r2SCAN, contact part gives B1 Fe5 Si2 (I4/mcm, No. 140) (element: Fe) a Fermi contact hyperfine field at Fe of 16.1 T.